DFT results

crystal	system	theory	remark	Mo 3d5/2 binding energy (referenced to the Fermi level, calibrated to one measured line) [eV]	Mo 3d5/2 binding energy shift relative to the substrate peak [eV]
bare (110)-oriented molybdenum surface	surface Mo atom (bonded to H and 10 Mo; level with the adsorbate-free surface's top heavy atom) beside intact adsorbed Ta(NtBu)(NEt2)3, areal coverage of 0.65 per square nanometer	RPBE ΔSCF on r2SCAN+rVV10 geometries	its lab check passed, but had no case like this	227.62	-0.27